Simulation summary

With LAK on r²SCAN geometries, we obtain for an O atom (bonded to 2 In and 2 Zn; 2.84 Å from the defect) at an O vacancy (charge +2; the missing O was bonded to 2 Ga and 1 Zn; nearest metals Ga at 2.1 Å, Ga at 2.7 Å, Zn at 2.7 Å, Ga at 3.4 Å and Zn at 3.9 Å) in amorphous InGaZnO4 (cooled at 270 K/ps) (remark: such values missed their lab check; a learned potential made the glass) a quadrupole coupling C_Q of ¹⁷O of 2.33 MHz.